Calculated properties

| crystal | functional | remark | result |
|---|---|---|---|
| Sr3Nb/ZrO2 stack | r2SCAN | a learned potential made the glass; this method failed a lab check: effective work function on HfO₂ | effective work function 3.55 eV |
| I4/mmm In(101) on Im-3m Cs(110), fit 3 | r2SCAN+rVV10 | - | work of separation 0.661 J/m²; shortest distance across 3.59 Å; contact potential 1.84 eV |